Simulation summary

HSEsol predicts that the (010) facet of ordered In0.75Ga0.25P0.25As0.75 (#8) (slab thickness = 4.2 Å) has an IP of 5.68 eV.

SOGGA predicts that the (11-20) facet of ordered In0.25Ga0.75P0.25As0.75 (#160) (slab thickness = 4.0 Å) has an IP of 5.26 eV.